[LAK] Al3GaO6 in R-3, R-3 order with 50% unlike pairs (remark: doubtful: it includes the strain energy of another functional's geometry): E − E(R3 ordering) = 3.678 meV per atom